DFT results

transition-state theory on HSE06-D3(BJ)//r2SCAN+rVV10 run on a-HfO₂ with an OH site density of 6.7 sites/nm², reaction benzaldehyde → benzaldehyde* (bound by its C and its O), at a gas pressure of 10 Pa, in a 1.19 nm² simulation cell (remark: r2SCAN+rVV10 missed its lab check on sticking probabilities; one patch of a glass that a learned potential made) finished: Arrhenius activation energy of the reaction from the adsorbed state (250 °C) = 0.57 eV, log10 of the rate constant of the reaction from the adsorbed state in s⁻¹ (250 °C) = 6.8, log10 of the reverse rate constant in s⁻¹ (250 °C) = 11.8, log10 of the forward rate per site in s⁻¹, ignoring the reverse reaction (250 °C) = 4.3
RPBE ΔSCF on r2SCAN+rVV10 geometries run on bare (010) surface of NiSi (space group Pnma, b < a and b < c), N atom (bonded to 2 H and C) of intact adsorbed aniline, adsorbed at an areal density of 0.89/nm² (remark: its lab check passed, but had no case like this; the thin slab distorts; the surface is metastable, as it has a lower form) finished: core-level N 1s binding energy (from the Fermi level, calibrated to one measured line) = 399.92 eV
scalar-relativistic PBE0 run on an isolated pair of neutral Mg and Zr atoms, lowest electronic state found, relative to the separate atoms (remark: not checked against measurements) finished: interaction energy (1.1 Å apart) = 66.56 eV, interaction energy (1.2 Å apart) = 45.32 eV, interaction energy (1.3 Å apart) = 30.95 eV, interaction energy (1.4 Å apart) = 21.38 eV, interaction energy (1.5 Å apart) = 14.98 eV, interaction energy (1.6 Å apart) = 10.54 eV
PBE0-D3(BJ)//ωB97X-D3(BJ) run on gas-phase oxidative addition Ir(EtCp) + CH3OH → IrH(CH3O)(EtCp) (remark: the same calculation in ωB97M-V missed its lab check on transition metals' reaction enthalpies; strong spin-orbit coupling is left out) finished: reaction enthalpy at 298 K = -271.7 kJ/mol
DFT (PBEsol) run on (101)-oriented alpha-cristobalite SiO₂ with 4.9 surface NH₂ sites per nm², band of the Si-N stretch of NH2 bonded to Hf and Si (mixed with the motion of the slab's own bonds; one mode per cell) at the reacting site after the step N-H* + Hf(NEtMe)4 → N-Hf(NEtMe)3* + HNEtMe, cell area 1.6 nm² (remark: not checked against measurements; one of several forms of this termination; the product may have lower forms; less sure, as it couples to atoms that were held) finished: infrared intensity (per cell, field normal to the surface) = 67 km/mol
hybrid DFT (HSE06) run on β-Si3N4 in P63/m, C on Si's site next to interstitial H, net spin 1 μB at charge 0 and 0 μB at charge -1, in a metastable form at charge 0 (remark: it has rearranged away from the named sites; one charge is never the lowest (negative U); such energies were too low in their lab check) finished: vertical emission energy if radiative (electron capture at charge 0) = 3.06 eV, vertical photoionization energy (electron release from charge -1) = 4.89 eV, vertical emission energy if radiative (hole capture at charge -1) = 0.88 eV, vertical photoionization energy (hole release from charge 0) = 2.71 eV
DFT (PBEsol) run on As substituting for Si at the coincidence interface of tetragonal MoSi2(110) with Si-terminated 3C-SiC(111), areal solute density 1/0.71 nm⁻², commensurate 4:9 surface cells, θ = 0.1°, ε(SiC) = -2%, -2.3% (remark: not checked against measurements; an idealized interface, with no sites tried inside the SiC) finished: segregation energy from a substitutional site in bulk MoSi2 (negative if bound) (most stable site) = -0.74 eV
RPBE run on three-coordinated Si bonded to one Ge, one O and one Si near the interface of HfO₂/SiO₂ on Si₀.₅Ge₀.₅(001) biaxially strained to Si, 0.7 Å into the Si0.5Ge0.5 from interface 1, the upper (001) face of Si0.5Ge0.5 against SiO2, total charge 0, reaction: Si• + HF → Si-F + H (remark: one path at one site in one model; the released atom ends up bonded, not free; not checked against measurements) finished: energy of the initial state relative to the neutral dangling bond alone and HF in the gas = 0.27 eV, energy of the transition state relative to the neutral dangling bond alone and HF in the gas = 1.14 eV, reaction energy from separated reactants to separated products = 0.30 eV
r2SCAN+rVV10 run on bare (0001) face of ruthenium, reaction HBpin → C6H12BO2* + H* (by C-H scission; HBpin = pinacolborane), 1.01 nm² supercell (remark: other bonds change too) finished: C-H distance at the transition state (a bond that the reaction breaks) = 1.55 Å, lower bound on the transition state's imaginary frequency = 1030 cm-1
HSE06 (relaxed in HSE06) run on V_O defect in amorphous In-Zn oxide, In/Zn = 2/1, independent structural model 5 with 168 atoms (remark: a learned potential made the glass; not checked against measurements; corrected for the glass's own relaxation) finished: long-range migration barrier from the deepest site (charge +2) = 1.08 eV
LAK on r2SCAN geometries run on amorphous In-Ga-Zn oxide (In:Ga:Zn = 4:1:1), O atom (bonded to 3 In and 1 Zn at 2.06 to 2.33 Å), defect-free, quenched sample 2 (remark: such values missed their lab check; a learned potential made the glass) finished: quadrupole coupling C_Q of ¹⁷O = 2.28 MHz
hybrid DFT (HSE06) run on hexagonal La₂O₃ in P3̄m1, No. 164, Co_{La} defect, most stable configuration of each charge state (remark: the supercell may bias an open shell's anisotropy; not checked against measurements) finished: lowest principal value of the elastic dipole (positive if it expands the crystal) (charge -2, Fermi level at the valence band top) = 2.3 eV, middle principal value of the elastic dipole (positive if it expands the crystal) (charge -2, Fermi level at the valence band top) = 6.9 eV, highest principal value of the elastic dipole (positive if it expands the crystal) (charge -2, Fermi level at the valence band top) = 7.7 eV
DFT (r2SCAN) run on diamond cubic Si, Al_{Si}-Hᵢ complex, charge 0, Cs symmetry, atom: the defect's H, with 1 Si and 1 Al as neighbours finished: on-site force constant (stiffest axis, with all other atoms held) = 18.3 eV/Å², on-site force constant (middle axis, with all other atoms held) = 1.81 eV/Å², on-site force constant (softest axis, with all other atoms held) = 0.44 eV/Å², harmonic zero-point energy with H less that with D = 58 meV
ωB97M-V//r2SCAN+rVV10 run on fluorinated (1̄11) surface of monoclinic ZrO₂ with 18.0 F atoms per nm², reaction ZrCl3* + F* + SiCl4(g) → ZrCl4* + SiFCl3(g) at a top Zr atom (originally bonded to already come out onto the surface, 6.4 Å from its site, and has 6 F), after surface restructuring, in a cell of 1.33 nm² (remark: not checked against measurements; a state may be metastable; the surface has many rebuilt forms, and lower ones may exist; the surface is metastable, as it has a lower form) finished: reaction energy of the ligand's uptake = -0.04 eV
RPBE//rev-vdW-DF2 run on elementary step N(CH₃)₂* + * → CH₃NCH₂* + H* on Al₃Ti(110) with Al termination (remark: not checked against measurements) finished: reaction energy (each species adsorbed separately) = 1.16 eV
LAK on r2SCAN geometries run on amorphous indium gallium zinc oxide with an atomic ratio of In:Ga:Zn = 2:2:1, O atom (bonded to 2 Ga and 1 Zn; 2.87 Å from the defect) at interstitial H (charge -1; as H on metal; nearest metals Ga at 1.8 Å, Zn at 1.9 Å, In at 2.0 Å, Ga at 3.3 Å and Zn at 3.7 Å) (remark: such values missed their lab check; a learned potential made the glass; usually not the lowest form at this charge) finished: quadrupole coupling C_Q of ¹⁷O = 4.83 MHz